First-principles data

Calculations on SnTe$_2$ (01$\bar{1}$3) (P$\bar{3}$m1, #164) with r2SCAN+rVV10 yield a surface formation energy of 0.28 J m⁻².

With r2SCAN meta-GGA, we obtain for Fe$_3$Al$_2$Si$_4$ (011) (Cmcm, #63) (spin-unpolarized) a surface formation energy of 2.02 J m⁻².

Calculations on Ba$_7$PtAl$_{16}$O$_{32}$ (P1, #1) with r2SCAN0 yield a net magnetization of 0.00 μ_B/atom.

With r2SCAN meta-GGA, we obtain for Y$_{15}$VO$_{16}$(O$_2$)$_8$ (Cm, #8) a modulus of rigidity of 52 GPa and a Young's modulus (Y) of 141 GPa.

Calculations on CBrF$_3$ (P2$_1$, #4) with r2SCAN+rVV10 yield a crystal density of 2.95 g/cc and an atomization energy per atom of 3.81 eV/atom.

Calculations on SrCo$_7$Pd$_{24}$ (Pm$\bar{3}$m, #221) with r2SCAN meta-GGA yield an atomic volume of 14.8 Å³/atom.

With HSE06 hybrid DFT, we obtain for CuHgInTe$_3$ (Cm, #8) a calculated direct gap E$_g$^dir of 0.49 eV.

With r2SCAN+rVV10, we obtain for Sc$_5$PS$_4$ (Immm, #71) a crystal elongation from the Wulff construction of 1, a flatness of the minimum-surface-energy crystal shape of 1.001, an average surface energy of the equilibrium crystal shape of 0.87 J m⁻², an E$_f$ of a 5 nm nanoparticle of -1.949 eV/atom and an equilibrium morphology sphericity of 0.81.